Computed values

We ran LDA on rescaled PBEsol geometries on the (5 5 -1) face of Rh (metallic rhodium) (No. 225) (miscut from (110), without reconstruction) (remark: not checked against measurements) and found that its WF is 5.04 eV.